Calculated properties

At the PBEsol level, Ta2Mo3C2N3 [P3m1] (remark: doubtful) shows a near-Fermi-level density of states (DOS, window half-width ≈ 0.4 eV) of 0.240 states/eV per atom.
According to LDA, a neutral vacancy on the S sublattice (next to 3 In and 1 Sn) in MnSnIn4S8 [R3m, #160] (28-atom cell) (remark: not the ground state) has a near-Fermi-level density of states (DOS, window half-width ≈ 0.4 eV) of 0.295 states/eV per atom, a spin polarisation of the electronic states near the Fermi level of -24.72 %, a total magnetic moment per cell of 4.547 μB and a maximum atom-resolved spin moment of 3.430 μB.
According to HSE12s, In substituting for Al in V3Al [Pm-3n] (1 in 8) has a near-Fermi-level density of states (DOS, window half-width ≈ 0.4 eV) of 0.948 states/eV per atom.
At the PBEsol level, CaCu2Zn9 [P6/mmm, #191] shows a near-Fermi-level density of states (DOS, window half-width ≈ 0.4 eV) of 0.257 states/eV per atom.
At the r2SCAN+D3(BJ) level, ordered Hf0.5Zr0.5SeTe [Pm, #6] shows a near-Fermi-level density of states (DOS, window half-width ≈ 0.4 eV) of 0.147 states/eV per atom.
According to PBEsol, a neutral vacancy on the Ba sublattice in BaMgCuAs2 [I-4m2, #119] (25-atom cell) has a near-Fermi-level density of states (DOS, window half-width ≈ 0.4 eV) of 0.507 states/eV per atom.
At the HSE06 level, a Ni dopant on an Ir site (next to 6 Al, 2 Ir and 3 Ta) in TaIrAl [P-62m, #189] (1 in 9) shows a near-Fermi-level density of states (DOS, window half-width ≈ 0.4 eV) of 0.327 states/eV per atom.
At the PBEsol level, Fe3PtPd3Ni5 [Pm, #6] shows a near-Fermi-level density of states (DOS, window half-width ≈ 0.4 eV) of 0.917 states/eV per atom, a spin polarisation of the electronic states near the Fermi level of -58.40 % and a maximum atom-resolved spin moment of 3.088 μB.
At the OFR2 level, Sc3Pt2Au [P4/mmm, #123] shows a near-Fermi-level density of states (DOS, window half-width ≈ 0.4 eV) of 0.619 states/eV per atom.
At the LAK level, a Si dopant on a Pt site (site 2 of 2) in D024 TiPt3 (1 in 24) shows a near-Fermi-level density of states (DOS, window half-width ≈ 0.4 eV) of 0.539 states/eV per atom.
According to HSE06, a N dopant on a B site (next to 4 Ru) in Ca2Ru3CoB4 [P-4m2, #115] (1 in 16) has a near-Fermi-level density of states (DOS, window half-width ≈ 0.4 eV) of 0.232 states/eV per atom.
At the HSE06 level, Sn substituting for In in SrInB2O6 [R-3] (1 in 4) shows a near-Fermi-level density of states (DOS, window half-width ≈ 0.4 eV) of 0.352 states/eV per atom.
At the r2SCAN+SOC level, a Pb dopant on a Mg site in MgSc2Ni [P4/mmm, #123] (1 in 8) shows a near-Fermi-level density of states (DOS, window half-width ≈ 0.4 eV) of 0.684 states/eV per atom.
At the r2SCAN+SOC level, a Pt dopant on an Au site in L10 AuCu [P4/mmm, #123] (1 in 16) shows a near-Fermi-level density of states (DOS, window half-width ≈ 0.4 eV) of 0.271 states/eV per atom.
According to r²SCAN, a Sn dopant on a Hf site in Ti3Hf2C2N3 [R-3m, #166] (1 in 8) has a near-Fermi-level density of states (DOS, window half-width ≈ 0.4 eV) of 0.330 states/eV per atom.
According to r²SCAN, neutral interstitial Au in Ca3Au2Zn9 [C2/m, #12] (28-atom cell) has a near-Fermi-level density of states (DOS, window half-width ≈ 0.4 eV) of 0.333 states/eV per atom.
At the HSE06 level, a Sn dopant on a Sb site in CuSbAs2 [I-42d, #122] (1 in 8) shows a near-Fermi-level density of states (DOS, window half-width ≈ 0.4 eV) of 0.132 states/eV per atom.
At the N12 level, an Au dopant on a Ni site (site 2 of 3) in PdNi6 [I4/mmm, #139] (1 in 30) shows a near-Fermi-level density of states (DOS, window half-width ≈ 0.4 eV) of 1.557 states/eV per atom, a spin polarisation of the electronic states near the Fermi level of -58.08 %, a total magnetic moment per cell of 17.41 μB and a maximum atom-resolved spin moment of 0.610 μB.
According to PBEsol, a neutral vacancy on the Rh sublattice (14-fold site) in Y2Rh5P2 [P4/mmm, #123] (36-atom cell) has a near-Fermi-level density of states (DOS, window half-width ≈ 0.4 eV) of 0.456 states/eV per atom.
According to HSE06, a La dopant on a Ba site in BaPtZn [P63/mmc, #194] (1 in 8) (remark: doubtful) has a near-Fermi-level density of states (DOS, window half-width ≈ 0.4 eV) of 0.383 states/eV per atom.
According to r²SCAN, a Si dopant on a Ge site (9-fold site) in LaRh6Ge4 [P-6m2, #187] (12.5% Si) has a near-Fermi-level density of states (DOS, window half-width ≈ 0.4 eV) of 0.382 states/eV per atom.
At the N12 level, an Al dopant on a Mg site in MgRhCo2C [Pmmm, #47] (1 in 6) shows a near-Fermi-level density of states (DOS, window half-width ≈ 0.4 eV) of 0.761 states/eV per atom, a spin polarisation of the electronic states near the Fermi level of -30.08 %, a total magnetic moment per cell of 5.252 μB and a maximum atom-resolved spin moment of 0.477 μB.
According to r²SCAN, a Mn dopant on a Pd site (4-fold site) in Pd6Ge2S [P-62m, #189] (5.56% Mn) has a near-Fermi-level density of states (DOS, window half-width ≈ 0.4 eV) of 0.355 states/eV per atom, a spin polarisation of the electronic states near the Fermi level of -2.61 %, a total magnetic moment per cell of 1.868 μB and a maximum atom-resolved spin moment of 2.733 μB.
According to TM, Ca4YSe5 [I4/m, #87] has a near-Fermi-level density of states (DOS, window half-width ≈ 0.4 eV) of 0.247 states/eV per atom.